Simulation summary

Within LAK on r2SCAN geometries, a Ga atom (bonded to 4 O; 3.73 Å from the defect) (the higher in coupling of 2 such) at an O vacancy with one H 4.8 Å away (charge -1; as H on metal; the missing O was bonded to 1 In and 2 Zn; the metals nearest to the vacant site are In at 1.4 Å, Zn at 2.0 Å, Zn at 2.5 Å, Zn at 3.1 Å and Zn at 3.3 Å) in amorphous oxide with a metal composition of In:Ga:Zn = 1:1:2 (remark: such values missed their lab check; a learned potential made the glass; metals trap two of the electrons, and in HSE06 such forms are almost never as stable as charge +1; the sign means little, as η is near 1) is found to have a NQCC C_Q for Ga-71 of 11.5 MHz.